Calculated properties

Within DFT (PBEsol), AlMn$_2$Ge (I4mm, #107) (+2% strain along [110], no Poisson relaxation) is found to have a mean Fermi velocity of 1.952 10⁵ m/s, an energy relative to the unstrained cell of 4.759 meV/atom and a uniaxial stress, positive in tension of 5.690 GPa.
Within DFT (PBEsol), BiSbF$_6$ (Amm2, #38) (remark: doubtful: the cell and its end members may not have kept one structure) is found to have an energy of mixing from BiF3 and SbF3 in the Cmcm structure of 6.119 meV/atom.
Within WC, GaMg$_3$ (Pm-3m, #221) is found to have a volume of 20.5 Å³ per atom.
Sb$_3$Se$_2$ (R-3m, #166) (ε$_{biax}$ = -2.4% in the (0001) plane) was studied in SevenNet-l3i5 (machine-learned potential) (remark: without LO-TO splitting), where its highest zone-center phonon equals 166 cm⁻¹.
W2N (P63/mmc) (+4.5% biaxial strain in the (10-10) plane) was studied in DFT (PBEsol), where its density of states within about 0.2 eV of the Fermi level equals 0.572 states/eV per atom, its energy relative to the unstrained cell equals 81.43 meV/atom and its mean in-plane stress, positive in tension equals 22.46 GPa.
Within hybrid DFT (HSE06), ZrPdAl (Imma) is found to have a calculated band gap of 0.00 eV.
Within HLE16, AlGa$_2$BP$_4$ (Amm2, #38) is found to have a mean electronic relative permittivity of 8.332 and a long-wavelength refractive index (mean over directions) of 2.887.
CsOsF6 (R-3) was studied in r²SCANh, where its magnetic moment equals 0.38 μB per atom.